{"compound": "amorphous SiO2 surface bearing 4.1 OH groups per nm²", "system": "reaction O-Si(nPr)Cl2* + H2O → O-Si(nPr)Cl(OH)* + HCl (co-reactant's ligand exchange; following O-H* + Si(nPr)Cl3 → O-Si(nPr)Cl2* + HCl; the grafted Si is bonded to one O of the surface), lateral cell area of 1.45 nm²", "method": "r2SCAN+rVV10", "remark": "one patch of a glass that a learned potential made", "transition-state Bader charge of the reacting Si atom [e]": 3.06, "transition-state Bader charge of the reacting Cl atom [e]": -0.76, "transition-state Bader charge of the reacting O atom [e]": -1.30, "transition-state Bader charge of the reacting H atom [e]": 0.63}
{"compound": "interstitial H in amorphous Ga-Zn oxide (Ga:Zn = 1:1)", "system": "mean over sites", "method": "HISS + transition-state theory with r2SCAN prefactors", "remark": "a learned potential made the glass; not checked against measurements; in r2SCAN it would probably ionise first at some sites; a larger cell would probably lower r2SCAN's barrier at some sites", "base-10 logarithm of the transition-state-theory rate (per second) for metal-bound H to hydroxyl conversion over the lowest barrier, q = -1, 100 °C": -7.5, "base-10 logarithm of the transition-state-theory rate (per second) for metal-bound H to hydroxyl conversion over the lowest barrier, q = -1, 250 °C": -1.5, "base-10 logarithm of the transition-state-theory rate (per second) for metal-bound H to hydroxyl conversion over the lowest barrier, q = -1, 400 °C": 1.9}